DFT (LDA) gives HfZrS4 (P-3m1) (+1.5% biaxial strain in the (0001) plane) (remark: without LO-TO splitting) a highest optical phonon frequency at Γ of 339 cm^-1.
MACE-MPA-0 (machine-learned potential) predicts that rhombohedral ordered In$_{1.5}$Al$_{0.5}$O$_3$ (R3) (-3.6% (0001) biaxial strain) (remark: without LO-TO splitting) has a highest optical phonon frequency at Γ of 657 cm^-1.
EAM (force field) gives hexagonal NiAg (P$\bar{6}$m2) (remark: without LO-TO splitting) a highest optical phonon frequency at Γ of 226 cm^-1.
PET-OMat-S (machine-learned potential) predicts that monoclinic Sc$_2$YAlN$_4$ (Cm) (remark: without LO-TO splitting) has a highest optical phonon frequency at Γ of 630 cm^-1.